Simulation summary

[HSE06] K₃Cr₃TiO₈ (potassium chromium titanium oxide) (space group R3̄m): calculated smallest direct band-gap energy Eg,dir = 4.10 eV
[HSE06] Cs3VF6 (space group R-3m): maximum absolute local magnetic moment on V (atomic-sphere integration) = 1.55 μB